Simulation summary

When CH3CH2I(ads) → CH3CHI(ads) + H(ads) on Ru(0001) at an I precoverage of 4.9 nm⁻² (slab cell with a surface area of 1.02 nm²) is calculated with r²SCAN+rVV10//rev-vdW-DF2 (remark: the same calculation in rev-vdW-DF2 missed its lab check on clean surfaces' barriers; the clean surface's value is doubtful), the energy of the transition state less that on the clean surface, both relative to the gas is 1.67 eV.